Simulation summary

Crystal	Symmetry	Case	Theory	Ionization potential [eV]
NiV₂O₆	C2/m, #12	(0 0 1) surface	r²SCAN	6.74
Li2Sn(OH)6·2H2O	P21/c	(010) surface	r²SCAN+rVV10	6.54